wurtzite gallium(III) nitride, B_Ga-B_Ga associate, charge +1, spin 1/2, about C1 symmetry, nucleus: Ga with 4 N at 1.93 to 1.99 Å, 4.36 Å from the atom with the most spin | DD-PBE0 on HSE06 geometries | e²qQ/h for ⁶⁹Ga 9.19 MHz | Voronoi atomic spin population ρ 0.013 electrons